r2SCAN+rVV10 gives an isolated slab with 8 metal-atom layers built from bulk P21/c ZrO$_2$ in the ($\bar{1}$01) orientation (with 1 NH3 taken up on each face per 35 Å² cell) (remark: not checked against measurements; sensitive to the arrangement of H; the k-mesh can miss a band edge) a bulk-referenced electron affinity (average of the two surfaces) of 1.48 eV.
r2SCAN+rVV10 gives a free-standing (001) film of 6 cation layers cut from polar orthorhombic (Pca21) HfO2 (polar axis c, 1×2 cell, with 3 × (OH⁻ added on the positive face and H⁺ added on the negative face) per 52 Å² cell) (remark: not checked against measurements; sensitive to the arrangement of H; the k-mesh can miss a band edge) an electron affinity (EA) based on the bulk conduction band edge, on the face with positive polarisation charge of 2.45 eV and an electron affinity E$_{vac}$ − E$_C$ (bulk E$_C$, surface with negative bound polarization charge) of 1.71 eV.